monoclinic Ga2O3, magnesium dopant on a gallium site, charge 0, spin 1/2, on the Ga site with 6 O at a mean 2.00 Å, about C1 symmetry, nucleus: Ga with 4 O at 1.81 to 1.86 Å, 3.29 Å from the atom with the most spin by HSE06 -> ⁶⁹Ga nuclear quadrupole coupling eQV_zz/h 18.0 MHz, EFG asymmetry parameter η 0.29, atomic spin population (Voronoi partitioning) -0.002 electrons, spin-up minus spin-down p occupation in the atom's PAW sphere -0.001 electrons
wurtzite GaN (P63mc), O on N's site next to a vacancy of Ga, charge +1, spin 3/2, about Cs symmetry, nucleus: Ga with 4 N at 1.93 to 1.95 Å, 1.93 Å from the atom with the most spin by HSE06 (remark: a state with opposed spins is lower; the ground state is unsure) -> ⁶⁹Ga nuclear quadrupole coupling eQV_zz/h 12.0 MHz, EFG asymmetry parameter η 0.15, atomic spin population (Voronoi partitioning) -0.005 electrons, s contribution to the site's PAW-sphere spin magnetisation -0.006 electrons, spin-up minus spin-down p occupation in the atom's PAW sphere -0.012 electrons, d-projected spin magnetization within the atom's PAW sphere 0.009 electrons
InGaZnO4 (#10), manganese dopant on a gallium site, Ga and Zn ordered in rows, charge 0, spin 2, about Cs symmetry, nucleus: Ga with 5 O at 1.90 to 2.08 Å, 3.03 Å from the atom with the most spin by PBEsol on HSE06 geometries -> ⁶⁹Ga nuclear quadrupole coupling eQV_zz/h 9.95 MHz, atomic spin population (Voronoi partitioning) 0.007 electrons